CdMgTe2 (P-4m2)
functional: GGA-PBEsol
average electron effective mass: 0.12 mₑ

Al2In4P3As3 (P3m1)
functional: GAM
atomic volume: 26 Å^3/atom

LuSbO4 (I41/amd)
functional: SCAN
calculated min. direct gap: 2.682 eV

Nb5W4 (P-3m1)
functional: PET-MAD-S 1.6 (machine-learned potential)
remark: without LO-TO splitting
maximum zone-center phonon frequency (no LO-TO splitting): 193 1/cm

Th2NAsO (P2/m)
functional: GGA-PBEsol
energy relative to the P3m1 ordering: 0.375 meV atom⁻¹

FeVMn4Si2N2 (I422)
functional: PET-OMat-S (machine-learned potential)
c44: 76.83 GPa
Poisson's ratio (Voigt–Reuss–Hill average): 0.280
longitudinal wave speed cL in a polycrystal: 6.849 km/s
polycrystalline shear wave velocity: 3.788 km/s
elastic Debye temperature θD: 574.1 K

CePt4In (F-43m), -1% biaxial strain in the (001) plane
functional: r2SCAN meta-GGA
ρ: 15.66 g/cm3
average nearest-neighbour interatomic distance: 2.814 angstrom
distance from cerium to the closest atom in its first coordination shell: 3.137 angstrom
maximum first-shell Ce–neighbour separation r_max: 3.291 angstrom
perpendicular strain ε⊥ along the (001) normal: 1.183 %

CuPtCo4 (P-6)
functional: PET-OMat-S (machine-learned potential)
remark: without LO-TO splitting
maximum zone-center phonon frequency (no LO-TO splitting): 252 1/cm

Al3GaN2As2 (Cm), -1.5% biaxial strain in the (010) plane, other dimensions held
functional: GGA-PBEsol
calculated band-gap energy: 0.0 eV

double perovskite CoFeLa2O6 (R-3), -1.5% uniaxial strain along [0001]
functional: PET-OMat-S+D3(BJ) (machine-learned potential)
atomic volume: 11 Å^3/atom

CsRbH2Cl4 (I422), at 1 GPa
functional: r2SCAN meta-GGA
remark: doubtful
hole conductivity effective mass (directional harmonic mean): 1.383 mₑ

WHfSiGe (P21/m)
functional: revTPSS
remark: doubtful: it includes the strain energy of another functional's geometry
formation enthalpy: -0.3 eV atom⁻¹

Ga2AlAs3 (Cmc21), -0.5% uniaxial strain along [100]
functional: r2SCAN meta-GGA
atomic volume: 23 Å^3/atom

TiBiO3 (R-3c)
functional: r2SCAN meta-GGA
ρ: 8.369 g/cm3
average nearest-neighbour interatomic distance: 2.097 angstrom
a: 5.737 angstrom
lattice parameter c: 12.73 angstrom
average of the 6 shortest interatomic distances from the Ti site: 2.024 angstrom

Sc4Au3Cu (P4/mmm), -0.75% biaxial strain in the (001) plane
functional: GGA-PBEsol
mean density of states in a window of roughly ±0.2 eV centred on EF: 0.746 states/eV per atom
mean in-plane stress (negative in compression): -1.158 GPa

C18H16S2 (P21/c), at 4.5 GPa
functional: r2SCAN+D3(BJ)
softest optical mode frequency at q = 0 (negative if unstable): 56.52 1/cm

Hg2Mg2SSe3 (R3m)
functional: GGA-PBEsol
atomic volume: 27 Å^3/atom

BiScO3 (R3c)
functional: vdW-DF-C09
calculated min. direct gap: 3.147 eV

GaMn2Ta (P4/mmm)
functional: r2SCAN meta-GGA
atomic volume: 14 Å^3/atom

Pt7Co2 (Fmmm)
functional: r2SCAN meta-GGA
B0: 243 GPa

orthorhombic Al6Mn
functional: HSE06 hybrid DFT
mean density of states in a window of roughly ±0.4 eV centred on EF: 0.217 states/eV per atom

CdLi2STe (P3m1)
functional: WC
average electron effective mass: 0.16 mₑ

Mo8TaZr3 (R3m)
functional: GGA-PBEsol
calculated band-gap energy: 0.0 eV

Hf6AlGaN2 (Amm2), -0.8% uniaxial strain along [001]
functional: GGA-PBEsol
atomic volume: 16 Å^3/atom